DFT results

| crystal | symmetry | system | functional | electron affinity [eV] |
|---|---|---|---|---|
| Mg2BO3F(111) surface | Pnma | terminated by a half layer of Mg2B2O6, with F beneath, from the bulk band edges | r2SCAN | 1.41 |
| Sc2V2O7 | P-1 | (100) surface, ending in half a plane of O over O and V, from the bulk band edges | r²SCAN+U | 5.03 |
| half-Heusler SnAuY(100) surface | - | terminated by a half layer of Au, with YSn beneath, from the bulk band edges | r2SCAN | 3.72 |
| GaLiNa2As2(130) surface | Cmce | Na-terminated, with As, Na, LiGa, As, Na and As beneath, from the bulk band edges | HSE06 | 1.86 |